Computed values

formula & system & functional & remark & initial-state O 1s binding-energy shift (relative to its element's mean in the defect-free film) [eV] & initial-state O 1s binding-energy shift (relative to the same atom without the defect) [eV] \\
\hline
amorphous InGaZnO4 quenched at 3 K/ps & O atom (bonded to 1 In, 1 Ga and 1 Zn; 3.29 Å from the defect) at an O vacancy (charge +2; the missing O was bonded to 2 In, 1 Ga and 1 Zn; nearest metals In at 2.0 Å, Zn at 2.1 Å, Ga at 2.3 Å, In at 2.8 Å and In at 2.8 Å) & r²SCAN & not checked against measurements; a learned potential made the glass; includes a lasting rearrangement of the glass; without the cell's charged background, about 0.2 eV higher per unit of positive charge; with the core hole its sign may differ & -0.30 & -0.05 \\
amorphous phase of In-Ga-Zn-O with 2:1:1 cation stoichiometry & O atom (bonded to 3 In and 1 Zn; 3.10 Å from the defect) at an O vacancy holding one H (charge +1; as H on metal; the missing O was bonded to 2 In, 1 Ga and 1 Zn; nearest metals In at 2.1 Å, Zn at 2.2 Å, In at 2.2 Å, Ga at 2.5 Å and Zn at 3.0 Å) & r²SCAN & not checked against measurements; a learned potential made the glass; without the cell's charged background, about 0.2 eV higher per unit of positive charge; with the core hole its sign may differ & 0.07 & -0.03 \\
amorphous indium gallium oxide with an atomic In:Ga ratio of 1:2 & O atom (bonded to 1 In and 2 Ga; 3.32 Å from the defect) at interstitial H (charge -1; as a hydroxyl; nearest metals In at 2.6 Å, In at 2.8 Å, Ga at 2.9 Å, Ga at 3.0 Å and Ga at 3.4 Å) & r²SCAN & not checked against measurements; a learned potential made the glass; metals trap two of the electrons, and in HSE06 such forms are almost never as stable as charge +1; without the cell's charged background, about 0.2 eV higher per unit of positive charge; with the core hole its sign may differ & 0.34 & 0.14 \\
amorphous phase of In-Ga-Zn-O with 1:1:2 cation stoichiometry & O atom (bonded to 1 In, 1 Ga and 1 Zn; 3.31 Å from the defect) at interstitial H (charge +1; as a hydroxyl; nearest metals Ga at 2.4 Å, Zn at 2.5 Å, Ga at 3.2 Å, In at 3.3 Å and In at 3.6 Å) & r²SCAN & not checked against measurements; a learned potential made the glass; without the cell's charged background, about 0.2 eV higher per unit of positive charge; with the core hole its sign may differ & 0.00 & 0.17 \\
amorphous In-Zn oxide (In:Zn = 1:1) & O atom (bonded to 2 In and 2 Zn; 3.35 Å from the defect) at interstitial H (charge +1; as a hydroxyl; nearest metals Zn at 2.3 Å, Zn at 2.5 Å, In at 2.7 Å, Zn at 2.7 Å and In at 2.9 Å) & r²SCAN & not checked against measurements; a learned potential made the glass; includes a lasting rearrangement of the glass; without the cell's charged background, about 0.2 eV higher per unit of positive charge; with the core hole its sign may differ & -0.16 & 0.00 \\
amorphous phase of In-Ga-Zn-O with 1:3:6 cation stoichiometry & O atom (bonded to 1 Ga and 2 Zn; 3.16 Å from the defect) at an O vacancy (charge 0; the missing O was bonded to 1 In, 2 Ga and 1 Zn; nearest metals Ga at 1.7 Å, Ga at 1.7 Å, Zn at 1.8 Å, In at 2.7 Å and Ga at 3.2 Å) & r²SCAN & not checked against measurements; a learned potential made the glass; with the core hole its sign may differ & -0.10 & 0.11 \\
amorphous phase of In-Ga-Zn-O with 2:2:1 cation stoichiometry & O atom (bonded to 1 In, 2 Ga and 1 Zn; to 2 In and 2 Ga without the defect; 3.42 Å from the defect) at interstitial H (charge +1; as a hydroxyl; nearest metals Zn at 2.4 Å, Zn at 2.6 Å, In at 2.7 Å, In at 2.7 Å and In at 2.8 Å) & r²SCAN & not checked against measurements; a learned potential made the glass; without the cell's charged background, about 0.2 eV higher per unit of positive charge; with the core hole its sign may differ & 0.41 & 0.01 \\
amorphous phase of In-Ga-Zn-O with 1:4:1 cation stoichiometry & O atom (bonded to 2 Ga and 1 Zn; 2.65 Å from the defect) at an O vacancy (charge 0; the missing O was bonded to 1 In and 1 Ga; nearest metals Ga at 1.6 Å, In at 1.7 Å, Ga at 2.8 Å, Zn at 3.0 Å and Ga at 3.7 Å) & r²SCAN & not checked against measurements; a learned potential made the glass; with the core hole its sign may differ & -0.06 & 0.26 \\